L-Mg2NF, fluorine-site sulfur by r2SCAN with HSE06 band edges (remark: further charges may be stable) => unpaired electrons (charge 0) 1, unpaired electrons (charge -1) 0.00
Pb2NbO2(SeO3)2Cl (#4), oxygen antisite on the chlorine site by r2SCAN with HSE06 band edges (remark: further charges may be stable) => unpaired electrons (charge +1) 0.00, unpaired electrons (charge 0) 1, unpaired electrons (charge -1) 0.00
αII-vanadyl phosphate, oxygen-site chlorine, on the 2c site with fractional coordinates (0.25, 0.25, 0.75) by r2SCAN+rVV10 with HSE06 band edges (remark: further charges may be stable) => unpaired electrons (charge +1) 0.00, unpaired electrons (charge 0) 1
Ba4Sn3O10 (#139), barium vacancy defect, crystallographic site 4e, x/a = 0, y/b = 0, z/c = 0.3 by r2SCAN with HSE06 band edges (remark: further charges may be stable) => unpaired electrons (charge +2) 0.00, unpaired electrons (charge -1) 1, unpaired electrons (charge -2) 0.00
BiZn2VO6 (#2), zinc antisite on the bismuth site by r2SCAN with HSE06 band edges => unpaired electrons (charge +1) 0.00, unpaired electrons (charge 0) 1, unpaired electrons (charge -1) 0.00
barium magnesium disilicate (Ba2MgSi2O7) (#113), magnesium antisite on the barium site by r2SCAN with HSE06 band edges => unpaired electrons (charge +1) 1, unpaired electrons (charge 0) 0.00, unpaired electrons (charge -1) 1
sulvanite-type copper tantalum telluride, hydrogen in an interstitial position by r2SCAN+rVV10 with HSE06 band edges => unpaired electrons (charge +1) 0.00, unpaired electrons (charge 0) 1, unpaired electrons (charge -1) 0.00
zinc hexafluorostannate (ZnSnF6) (#148), fluorine interstitial by r2SCAN with HSE06 band edges => unpaired electrons (charge 0) 1, unpaired electrons (charge -1) 0.00